Crystal & Symmetry & System & Theory & Remark & Result \\
\hline
amorphous InGaZnO₄ (a-InGaZnO₄) & - & Ga atom (bonded to 4 O at 1.83 to 1.93 Å) (the higher in coupling of 2 such), defect-free, melt-quenched sample 3 & LAK on r²SCAN geometries & such values missed their lab check; a learned potential made the glass & quadrupole coupling C_Q of ⁷¹Ga 16.5 MHz \\
Cr_Hf point defect in suspended monolayer 1T-HfSe₂ & - & - & rev-vdW-DF2 & depends on the cell's size; a lower bound, as the guest's own compounds aren't counted; not checked against measurements & formation energy when neutral (Hf-rich, with Cr from bcc Cr) 2.87 eV; formation energy when neutral (Se-rich, with Cr from bcc Cr) -0.95 eV \\
Rh (rhodium) & Fm3̄m, #225 & free-standing (111) slab, 1.76 nm thick,, 8 atomic planes, ordered array of 8 O adatoms per nm² on the upper surface, at 300 K, current flow in the [101̄] direction & RPBE on rescaled r²SCAN geometries & not checked against measurements; functionals differ widely on its moments & ballistic conductance per width 34.1 G₀/nm; ballistic conductance per cross-sectional area 1.49 ×10¹⁵ S/m²; ratio to the bulk's ballistic conductance per area 0.657; ratio to the bulk's conductivity (at the same constant relaxation time) 0.441 \\
surface reaction CH₃N(CH)CH₂* + O* ⟶ CH₃N(CH)CH* + OH* on the Mo(110) slab & - & - & rev-vdW-DF2 & this method missed its lab check & activation barrier from the separately adsorbed reactants 1.41 eV \\
amorphous SiO₂ surface with OH at an areal density of 4.1 nm⁻² & - & surface Si atom (bonded to 3 O, and to C of the adsorbate; 3.5 Å below the adsorbate-free surface's top heavy atom) beside reacted AlMe2(OiPr) (split into C4H10AlO (on O) and CH3 (on Si)), adsorption density 0.69 nm⁻² & PBEsol ΔSCF on r²SCAN+rVV10 geometries & its lab check passed, but had no case like this; one small patch, and a learned potential made the glass; the surface is metastable, as it has a lower form; other products may be lower & core-level Si 2p3/2 binding energy (from the vacuum level of the adsorbate-free surface, calibrated to one measured line) 107.98 eV; core-level Si 2p3/2 binding-energy shift (relative to the substrate's own line) -0.61 eV \\
a-HfO₂ slab with 6.7 surface OH per nm² & - & tetrakis(dimethylamido)hafnium adsorbed on a full inhibitor layer of trimethoxy(phenyl)silane (bound by SiPh(OMe)3 + H* → SiC8H11O2* + CH4O; 2.5 per nm²), 1.19 nm² periodic slab model & transition-state theory on rev-vdW-DF2//r²SCAN+rVV10 & not checked against measurements; one patch of a glass that a learned potential made; with estimated vibrations & log10 of the rate constant of molecular desorption in s⁻¹ (150 °C) 12.0 \\
the gas-phase reaction BCl2(OEt) → BCl2(OH) + C2H4 & - & - & ωB97M-V//PBE0-D3(BJ) & not checked against measurements & reaction enthalpy at 298 K 63.6 kJ/mol; Gibbs energy of reaction at 298 K and 1 bar 18 kJ/mol; Gibbs energy of reaction at 500 K and 1 bar -15 kJ/mol; Gibbs energy of reaction at 700 K and 1 bar -47 kJ/mol \\
the aqueous oxidation of the Ge-H bond of Ge(GeH3)F2-H (a cluster model of germanium) by peracetic acid & - & 3 further explicit waters, etchant at 1 mol/L, one-step oxidation & LC-ωPBE-D3(BJ)/SMD//B3LYP-D4 & this method missed its lab check; the change with temperature is unreliable; B3LYP-D4 and ωB97M-V disagree, so the saddle may be misplaced; ωB97M-V's barriers for Ge and SiGe are far above those from measured etch rates & log10 of the Eyring rate per bond in s⁻¹ (80 °C, 1 mol/L of etchant) -12.5 \\
NH₂/NH-terminated amorphous Si₃N₄ after structural rearrangement & - & one impact of a neutral 25 eV Ar atom, normal incidence, impact parameters 1.12 Å to N (4.2 Å deep) and 0.41 Å to Si (5.2 Å deep), slab at 0 K, depth measured from the topmost host atom, positive inward & r²SCAN molecular dynamics & one trajectory, not a mean; a learned potential made the glass & distance from the projectile to its nearest atom (at 37.5 fs) 1.89 Å; distance from the projectile to its nearest atom (at 41.9 fs) 1.86 Å; distance from the projectile to its nearest atom (at 71.9 fs) 2.23 Å; distance from the projectile to its nearest atom (at 127.4 fs) 1.99 Å; distance from the projectile to its nearest atom (at 184.4 fs) 2.17 Å; distance from the projectile to its nearest atom (at 233.9 fs) 3.13 Å \\
gas-phase reaction CF2CCHC(CF2)OH → CF2CCC(CF2)OH + H & - & - & CCSD(T)//PBE0-D3(BJ) & not checked against measurements & reaction enthalpy at 298 K 384.8 kJ/mol \\
Cl substituting for Ni at the coincidence interface of Si-terminated NiSi2(111) with Ti-terminated TiN(111) & - & A = 0.88 nm² per solute, coincidence lattice of 7:12 surface meshes, azimuthal rotation 10.9°, TiN strained by -2.8% and -2.8% & PBEsol & not checked against measurements; an idealized interface, with no sites tried inside the TiN; the solute relaxes over 1 Å off that site & segregation energy from a substitutional site in bulk NiSi2 (negative if bound) (most stable site) -2.90 eV \\
[Cu(C₆H₅N₃)(H₂O)₂]⁺ in aqueous solution & - & distorted T-shaped, singlet, ligand bound by 1 ring N, protonated at ring N; ligand, in any protonation state: benzotriazole & B3LYP-D4/C-PCM with no outer waters & - & highest harmonic wavenumber 3838 cm-1 \\
the reaction CH2CO* → CHCO* + H* on Ir(111) & - & - & r²SCAN+rVV10//rev-vdW-DF2 & the same calculation in rev-vdW-DF2 missed its lab check & activation barrier from the adsorbed reactant 0.45 eV; energy of the transition state relative to the gas-phase reactant -1.73 eV \\
Ti2CdC & P63/mmc & r2SCAN structure & PBEsol & - & ballistic conductance per area (across the (0001) plane) 0.244 ×10¹⁵ S/m²; ballistic conductance per area (across the (10-10) plane) 0.651 ×10¹⁵ S/m²; ballistic conductance per area (across the (11-20) plane) 0.630 ×10¹⁵ S/m²; ballistic conductance per area (across the (10-11) plane) 0.643 ×10¹⁵ S/m² \\
gas-phase dissociative ionization e⁻ + GeMe3Cl → GeMe3⁺ + Cl + 2 e⁻ & - & - & r²SCAN-D4//ωB97X-D3(BJ) & not checked against measurements & thermochemical threshold energy at 0 K 10.80 eV \\
single gas-phase pair of neutral Li and Bi atoms & - & energies in the center-of-mass system, classical scattering by the repulsive branch of the lowest state identified & scalar-relativistic ωB97M-V & not checked against measurements & momentum-transfer cross section (at 100 eV) 2.49 Å²; momentum-transfer cross section (at 300 eV) 1.34 Å²; momentum-transfer cross section (at 1000 eV) 0.584 Å²; momentum-transfer cross section (at 3000 eV) 0.244 Å² \\